DFT results

hydrogenated amorphous silicon, with 10% H (modelled as H12Si108), reaction Si-Si + H2S → Si-SH + H-Si of one molecule with one Si-Si bond, at one 2.36 Å bond picked as typical, with the attacked Si bonded to 4 Si, and the leaving Si to 4 Si at angles of 88°, 102° and 111° to the bond, with the molecule beside it, before it reacts by r2SCAN+rVV10 (remark: a learned potential made the glass; other bonds change too) → interatomic distance between the attacked and leaving silicon atoms 2.38 Å, separation between the Si under attack and the incoming molecule's S 2.98 Å, d(S_molecule–H_transferred) 1.38 Å, separation between the departing silicon and the hydrogen being transferred 2.56 Å